First-principles data

orthorhombic Y3Cu3AlIn2 (Amm2)
functional: mBEEF
remark: doubtful: it includes the strain energy of another functional's geometry
energy of mixing from YCuIn and YCuAl in the P-62m structure: 0.629 meV/atom